{"formula": "Ga2Y3N5", "sg": "R3m, no. 160", "xc": "LDA", "CBM effective mass [m0]": 0.17}